Computed values

Calculations on the reaction Ru(EtCp)(dmpd)* → Ru(cyclo[C(CHCH3)CHCHCHCH])(dmpd)* + H* on Ru(0001) precovered with 10.1 H per nm² (1.59 nm² cell, dmpd: 2,4-dimethylpentadienyl) with harmonic transition-state theory on RPBE//rev-vdW-DF2 (remark: the search may have missed a lower arrangement of the layer; any barrier to entering the layer is left out; may be too fast, as any rise to the separated fragments isn't counted) yield a log10 of the unblocked reaction probability per gas-surface encounter at 300 °C (no blocking by the layer) of -18.5.

With harmonic transition-state theory on r2SCAN+rVV10//rev-vdW-DF2, we obtain for MoO2Br2(a) → MoOBr2(a) + O(a) on the Mo(110) surface with a preadsorbed bromine density of 5.3 atoms/nm² (1.12 nm² surface supercell) (remark: the same calculation in rev-vdW-DF2 missed its lab check on clean surfaces' barriers; the saddle has no imaginary mode on a rigid slab; the layer rearranges into a higher form than its reference, and a lower one may exist; may be too fast, as any rise to the separated fragments isn't counted) a log10 of the unblocked reaction probability per gas-surface encounter at 300 °C (no blocking by the layer) of 0.0.

With harmonic transition-state theory on optB88-vdW//rev-vdW-DF2, we obtain for Rh(CH2CHCH2)3(ads) → Rh(CH2CHCH2)2(ads) + CH2CHCH2(ads) on H-covered Rh(111), initial H coverage 12.7 atoms nm⁻² (1.57 nm² surface supercell) (remark: the same calculation in rev-vdW-DF2 missed its lab check on clean surfaces' barriers; any barrier to entering the layer is left out; DFT didn't follow the whole path; may be too fast, as any rise to the separated fragments isn't counted) a log10 of the unblocked reaction probability per gas-surface encounter at 300 °C (no blocking by the layer) of 0.0.